Computed values

| crystal | space group | case | method | result |
|---|---|---|---|---|
| hexagonal zirconium molybdenum nitride (ZrMoN$_{2}$) | P$\bar{6}$m2 | (11$\bar{2}$0) surface, 4.4 Å film | PBEsol | average nearest-neighbor distance 2.085 Å; distance between the top and bottom atomic planes of the slab 3.008 Å; separation of the closest pair of atoms 2.006 Å |
| tetragonal MoO$_{2}$ | - | (100) surface, 4.7 Å film | PBE | average nearest-neighbor distance 1.907 Å; distance between the top and bottom atomic planes of the slab 4.277 Å; separation of the closest pair of atoms 1.900 Å |
| orthorhombic Al$_{2}$SeS | Pmn2$_{1}$ | (100) surface, 3.7 Å film | PBE | average nearest-neighbor distance 2.286 Å; distance between the top and bottom atomic planes of the slab 2.523 Å; separation of the closest pair of atoms 2.214 Å |
| trigonal GaAlAsSb | P3m1 | (11$\bar{2}$0) surface, 8.4 Å film | PBEsol | average nearest-neighbor distance 2.495 Å; distance between the top and bottom atomic planes of the slab 7.202 Å; separation of the closest pair of atoms 2.423 Å |
| vacancy-ordered double perovskite Rb$_{2}$TiCl$_{6}$ | - | (111) surface, 11.4 Å film | PBEsol | average nearest-neighbor distance 2.576 Å; distance between the top and bottom atomic planes of the slab 8.468 Å; separation of the closest pair of atoms 2.324 Å |
| MgSc2Ga2 | P4/mbm | (100) surface, 10.8 Å film | r²SCAN | average nearest-neighbor distance 2.733 Å; distance between the top and bottom atomic planes of the slab 9.494 Å; separation of the closest pair of atoms 2.533 Å |
| L12 Ni$_{3}$Fe | - | (111) surface, 4.1 Å film | PBE | average nearest-neighbor distance 2.420 Å; distance between the top and bottom atomic planes of the slab 1.982 Å; separation of the closest pair of atoms 2.420 Å |
| rhombohedral Ga$_{2}$SeS | R3m | 2D sheet, 2 layers | PBE+D3(BJ) | average nearest-neighbor distance 2.420 Å; vertical height h between the lowest and highest atoms 12.57 Å; average interlayer distance d 7.842 Å |
| trigonal GeSe$_{2}$ | P$\bar{3}$m1 | 2D sheet, 1 layer | rev-vdW-DF2 | average nearest-neighbor distance 2.581 Å; vertical height h between the lowest and highest atoms 3.052 Å; cell parameter a 3.604 Å |
| C11b NbSi$_{2}$ | - | (100) surface, 4.9 Å film | PBE | average nearest-neighbor distance 2.579 Å; distance between the top and bottom atomic planes of the slab 3.020 Å; separation of the closest pair of atoms 2.559 Å |
| W | - | (001)-oriented film, about 8 Å thick, with Mo for the outermost W | PBEsol | average nearest-neighbor distance 2.508 Å; vertical height h between the lowest and highest atoms 7.229 Å; distance from a substituent to the closest unsubstituted atom of the slab 2.340 Å |
| cubic GaN | - | (110) surface, 11.3 Å film | PBE | average nearest-neighbor distance 1.933 Å; distance between the top and bottom atomic planes of the slab 9.717 Å; separation of the closest pair of atoms 1.862 Å |
| NaAu2CdGe2 | Imm2 | (100) surface, 6.4 Å film | PBE | average nearest-neighbor distance 2.689 Å; distance between the top and bottom atomic planes of the slab 4.977 Å; separation of the closest pair of atoms 2.545 Å |
| Co3Ni | P4/mmm | (110) surface, 3.4 Å film | PBEsol | average nearest-neighbor distance 2.335 Å; distance between the top and bottom atomic planes of the slab 1.625 Å; separation of the closest pair of atoms 2.318 Å |
| tetragonal cobalt selenide (CoSe) | P4/nmm | 2D sheet, 3 layers | PBE+D3(BJ) | average nearest-neighbor distance 2.304 Å; vertical height h between the lowest and highest atoms 13.53 Å; average interlayer distance d 5.314 Å |
| TaMoAs2I2 | Cm | sheet, 2 layers | PBE+D3(BJ) | average nearest-neighbor distance 2.636 Å; vertical height h between the lowest and highest atoms 9.933 Å; average interlayer distance d 6.386 Å |